{"compound": "monoclinic K4AgAlSn2", "space_group": "#12", "method": "DFT (PBE)", "remark": "doubtful: it includes the strain energy of another functional's geometry", "formation energy [eV per atom]": -0.16}
{"compound": "cubic AuPdZn2", "space_group": "#225", "method": "DFT (PBE)", "formation energy [eV per atom]": -0.38}